tetragonal AlAg₂Gd₃ [P4/mmm] / SevenNet-0 (machine-learned potential) / highest zone-centre vibration of the computed cell: 207.2 cm⁻¹